DFT (LDA) predicts that AlN (aluminium nitride) in #194 (starting model isostructural with NiAs) (remark: doubtful: it includes the strain energy of another functional's geometry) has a total-energy difference E − E_P63/mmc of 173.7 meV atom⁻¹.
DFT-PBEsol gives wurtzite zinc(II) oxide (-3% equibiaxial strain in (0001)) a calculated minimum vertical band gap of 0.669 eV. Experiment gives unstrained ZnO (P63mc) a band gap of 3.44 eV (0 K).
DFT (r2SCAN) gives La2AuZn in #123 (+2.4% equibiaxial strain in (001)) a mean density of states in a window of roughly ±0.2 eV centred on E_F of 0.872 states/eV per atom.
rVV10 gives ScGe2GaTe5 in #156 (remark: without LO-TO splitting) a highest Γ-point phonon frequency of 216 1/cm.
PBE+D3(BJ) predicts that Bi2Pd in #139 (-2.4% equibiaxial strain in (001)) (remark: without LO-TO splitting) has a highest Γ-point phonon frequency of 112 1/cm.
PBE+D3(BJ) predicts that alpha-Ga4GeO8 has an electron effective mass of 0.26 m_0.
PBE+U gives HgNiAs2O7 in C2/c a max. atomic spin moment m_s of 1.810 Bohr magnetons.
DFT-PBE predicts that FeCuIr4Se8 in #216 (+0.5% [001] uniaxial strain) (remark: not the ground state) has a V/N of 20.4 Å³ per atom.
r²SCAN+rVV10 gives TiSnS2Se2 in #10 (-3% equibiaxial strain in (100)) a mean density of states in a window of roughly ±0.2 eV centred on E_F of 0.160 states/eV per atom.
TPSS predicts that PbSc2ZrO6 in R32 has a calculated electronic band gap of 2.39 eV.
RPBE predicts that SrNi2As2 in #139 (+1% equibiaxial strain in (001)) has a lowest zone-centre optic mode frequency (negative when imaginary) of 57.04 1/cm.
DFT-PBEsol predicts that AlTaO4 in Cmc21 has a ΔH_f of -2.77 eV per atom.
DFT-PBEsol predicts that LiGaS2 (lithium gallium sulfide) in #164 (+3% equibiaxial strain in (0001)) has a static ε_r of 24.1.
PBE0@PBE gives a sheet of BiInSe2Te (+0.5% biaxial strain in its plane) (remark: doubtful) an E_vac − E_VBM of 6.43 eV.
DFT (r2SCAN) predicts that InGa3As4 in P3m1 has an elastic stiffness c33 of 152.4 GPa, an elastic stiffness c44 of 32.76 GPa, a ν (Hill average) of 0.249, a Vickers hardness predicted by an empirical model of 6.081 GPa, a longitudinal sound speed in the polycrystalline material of 4.743 km s⁻¹ and a transverse acoustic velocity v_T in polycrystalline form of 2.741 km s⁻¹.
DFT-PBE predicts that SrMg2Co9 in #194 has a max. atomic spin moment m_s of 1.710 Bohr magnetons.
Stillinger-Weber (force field) predicts that CdZnS2 in P3m1 (-2.4% biaxial strain in the (10-10) plane) has a V/N of 21.5 Å³ per atom.
PET-OMAD-S (machine-learned potential) predicts that HfZrNbN3 in #44 (-0.8% equibiaxial strain in (001)) has a strain energy of 2.097 meV atom⁻¹ and a mean in-plane stress σ_∥ (positive = tensile) of -3.837 GPa.
MACE-MPA-0 (machine-learned potential) predicts that FeMn7C2 in #123 has a ΔH_f of 0.00 eV per atom.
PBE+D3 predicts that SnGeF8 in #12 has an electron effective mass of 0.63 m_0.
hybrid DFT (HSE06) gives KScZr2O6 in #123 (constrained to the KScTi2O6 lattice) a calculated minimum vertical band gap of 3.511 eV.
DFT-PBE predicts that TaVO5 in P21/m (+1% uniaxial strain along [100]) has a calculated minimum vertical band gap of 1.758 eV.
PBE0 gives Cu2GaInSe4 in #82 (-1.2% equibiaxial strain in (001)) a calculated minimum vertical band gap of 1.671 eV.
MACE-MPA-0 (machine-learned potential) predicts that Hg6SSe4Te in #156 has a bulk elastic modulus of 40 GPa.